Computed values

gaseous Si(NEt2)(OMe)3, name: (diethylamino)trimethoxysilane | G0W0@ωB97X-D3(BJ)//ωB97X-D3(BJ) (remark: not checked against measurements) | binding energy of occupied level 29, counted from the highest, with levels of like energy grouped 31.6 eV